antiperovskite AlY3C: calculated and measured properties

### Lattice constant a
| source | value | notes |
|---|---|---|
| GGA-PBEsol | 4.837 Å | calculated |
| r²SCAN | 4.888 Å | calculated |
| experiment | 4.89 Å | perovskite |
| experiment | 4.878 Å | cubic antiperovskite |